First-principles data

At the r2SCANh level, Mg24Zn4Ni3SnO32 (space group I4/mmm) shows a calculated band gap including spin-orbit coupling of 1.66 eV, a mass density of 4.50 g/cm^3 and a ΔE vs. competing phases of 75 meV per atom. At the HSE06 level, Al53SbN54 (space group R3) shows a calculated band gap including spin-orbit coupling of 3.12 eV. At the r2SCANh level, SrAg8Cd3Zn12Ga8S32 (space group P1) shows a calculated band gap including spin-orbit coupling of 2.69 eV, a mass density of 4.42 g/cm^3 and a ΔE vs. competing phases of 24 meV per atom. According to HSE06, Ba16HfZr3Ti12O48 (space group I4mm) has a calculated band gap including spin-orbit coupling of 3.59 eV, a mass density of 6.26 g/cm^3 and a ΔE vs. competing phases of 7 meV per atom. At the HSEsol level, ScAl31Sb16P16 (space group C2) shows a calculated band gap including spin-orbit coupling of 1.65 eV, a mass density of 3.56 g/cm^3 and a ΔE vs. competing phases of 60 meV per atom. At the HSE06+D3 level, Au3Al(NO2)4(NO3)16 (space group P-1) shows a calculated band gap including spin-orbit coupling of 3.35 eV, a mass density of 2.86 g/cm^3 and a ΔE vs. competing phases of 2 meV per atom. At the r2SCANh level, BiGa31O48 (space group P1) shows a calculated band gap including spin-orbit coupling of 2.66 eV, a mass density of 6.88 g/cm^3 and a ΔE vs. competing phases of 107 meV per atom. According to r2SCANh, Y12Bi3AsO28 (space group C2/m) has a calculated band gap including spin-orbit coupling of 3.02 eV, a mass density of 6.27 g/cm^3 and a ΔE vs. competing phases of 16 meV per atom. According to HSE06, Ba3SrTi4O12 (space group I4mm) has a calculated band gap including spin-orbit coupling of 3.32 eV. At the r2SCANh level, Bi7Ga16TaS32 (space group I4) shows a calculated band gap including spin-orbit coupling of 1.58 eV, a mass density of 4.55 g/cm^3 and a ΔE vs. competing phases of 48 meV per atom. According to r2SCANh, Mg28Cd2ZnGeO32 (space group I4/mmm) has a calculated band gap including spin-orbit coupling of 3.15 eV, a mass density of 4.17 g/cm^3 and a ΔE vs. competing phases of 94 meV per atom. According to r2SCANh, Bi11Sc12NbO48 (space group C2) has a calculated band gap including spin-orbit coupling of 2.65 eV, a mass density of 6.88 g/cm^3 and a ΔE vs. competing phases of 28 meV per atom.